Computed values

The Hg$_{\mathrm{Sn}}$ defect in tetragonal rutile tin dioxide (charge -1, spin 1/2, about C2h symmetry, nucleus: Sn with 6 O at 1.97 to 2.08 Å, 3.22 Å from the atom with the most spin, mean of 2 alike) was studied in DD-PBE0 on HSE06 geometries (remark: the isotropic part lacks core polarization), where its isotropic ¹¹⁹Sn hyperfine coupling a equals 70.2 MHz and its axial ¹¹⁹Sn hyperfine coupling b (A∥ = a + 2b) equals -0.62 MHz.